Simulation summary

At the PBEsol+DMFT level, In substituting for Sb (next to 3 Cr and 3 Fe) in CrFe3Sb4 (P-3m1) (1 in 16) shows a maximum long-time d-shell magnetic moment in the paramagnetic phase of 3.476 μ_B and an instantaneous d-shell moment (maximum over sites) of 3.710 μ_B.
According to PBEsol+DMFT, substitutional Si (SiNi) in hexagonal close-packed nickel (1/36 substitution) has a maximum long-time d-shell magnetic moment in the paramagnetic phase of 0.336 μ_B and an instantaneous d-shell moment (maximum over sites) of 1.044 μ_B.
At the PBEsol+DMFT level, MnGa2S3Te (P1) shows a maximum long-time d-shell magnetic moment in the paramagnetic phase of 4.776 μ_B and an instantaneous d-shell moment (maximum over sites) of 4.800 μ_B.
At the PBEsol+DMFT level, the (101) face of MnFe2F8 (I-42m) (film 8.7 angstroms in thickness) (remark: not the ground state) shows a maximum long-time d-shell magnetic moment in the paramagnetic phase of 4.905 μ_B and an instantaneous d-shell moment (maximum over sites) of 4.915 μ_B.
At the PBEsol+DMFT level, a neutral Ni-on-Cr antisite in CrNi3Te4 (P-43m) (32-atom cell) shows a maximum long-time d-shell magnetic moment in the paramagnetic phase of 0.646 μ_B and an instantaneous d-shell moment (maximum over sites) of 2.255 μ_B.
At the PBEsol+DMFT level, Zr2FePt9 (P4/mmm) (remark: not the ground state) shows a maximum long-time d-shell magnetic moment in the paramagnetic phase of 3.050 μ_B and an instantaneous d-shell moment (maximum over sites) of 3.155 μ_B.
According to PBEsol+DMFT, Ti3Pd2PtIn3 (P-62m) has a maximum long-time d-shell magnetic moment in the paramagnetic phase of 0.445 μ_B, an instantaneous d-shell moment (maximum over sites) of 1.687 μ_B and a quasiparticle mass enhancement factor m*/mb of 1.487.
At the PBEsol+DMFT level, Fe2Pd6Cu (Fmmm) shows a maximum long-time d-shell magnetic moment in the paramagnetic phase of 2.938 μ_B and an instantaneous d-shell moment (maximum over sites) of 3.055 μ_B.
According to PBEsol+DMFT, La2MnRh4Ge3 (P-4m2) (remark: not the ground state) has a maximum long-time d-shell magnetic moment in the paramagnetic phase of 3.655 μ_B and an instantaneous d-shell moment (maximum over sites) of 3.794 μ_B.
According to PBEsol+DMFT, Ca at the vanadium position (Ca_V) in cubic spinel MgV2O4 (25% Ca doping) (remark: not the ground state) has a maximum long-time d-shell magnetic moment in the paramagnetic phase of 1.506 μ_B and an instantaneous d-shell moment (maximum over sites) of 1.919 μ_B.
At the PBEsol+DMFT level, Mg15Mn (P-6m2) shows a maximum long-time d-shell magnetic moment in the paramagnetic phase of 3.133 μ_B and an instantaneous d-shell moment (maximum over sites) of 3.265 μ_B.
At the PBEsol+DMFT level, Mn at the Nb position (MnNb) in D022 niobium trialuminide (I4/mmm) (1/9 substitution) shows a maximum long-time d-shell magnetic moment in the paramagnetic phase of 2.165 μ_B and an instantaneous d-shell moment (maximum over sites) of 2.659 μ_B.
At the PBEsol+DMFT level, Si at the Ge position (SiGe) in IrCoGe2 (Fm-3m) (1/16 substitution) shows a maximum long-time d-shell magnetic moment in the paramagnetic phase of 0.863 μ_B and an instantaneous d-shell moment (maximum over sites) of 1.528 μ_B.
At the PBEsol+DMFT level, the (11-20) face of LaIrNi2 (R3m) (film 4.2 angstroms in thickness) shows a maximum long-time d-shell magnetic moment in the paramagnetic phase of 0.500 μ_B, an instantaneous d-shell moment (maximum over sites) of 1.052 μ_B and a quasiparticle mass enhancement factor m*/mb of 2.054.
At the PBEsol+DMFT level, Na2TiNi2S4 (P-1) shows a maximum long-time d-shell magnetic moment in the paramagnetic phase of 0.238 μ_B and an instantaneous d-shell moment (maximum over sites) of 1.501 μ_B.
According to PBEsol+DMFT, Sr2ZrMnO6 (Fm-3m) (remark: not the ground state) has a maximum long-time d-shell magnetic moment in the paramagnetic phase of 2.946 μ_B and an instantaneous d-shell moment (maximum over sites) of 3.147 μ_B.